First-principles data

## KNO3 [R3m]
BSE on r2SCAN results
linear dichroism of the N K edge: 21.59 Mb
depth of the N K edge's first peak under the conduction band by the Bethe-Salpeter equation: 7.2 eV